Ti5Si3 [P63/mcm], Li migration by the interstitial mechanism
functional: r2SCAN
μ(Li) in the lowest-energy state: 0.0 μ_B
ΔV_rel (ground state): 11.4 Å^3
closest Li-Ti contact in the lowest-energy structure: 2.38 angstrom
closest Li-Si contact in the lowest-energy structure: 3.03 angstrom

NiAl [Pm-3m], Li migration by the vacancy mechanism, on Ni's site, paired with a vacancy of Ni
functional: r2SCAN
Li magnetic moment at the saddle point: 0.0 μ_B
relaxation volume at the saddle point: 5.8 Å^3
shortest Li-Al interatomic distance at the saddle point: 2.48 angstrom
shortest Li-Ni interatomic distance at the saddle point: 2.84 angstrom